First-principles data

r2SCAN meta-GGA gives Y6SeO12 in R-3 an average on-site force constant of Y of 249 N/m, an average on-site force constant of Se of 548 N/m and an average on-site force constant of O of 192 N/m.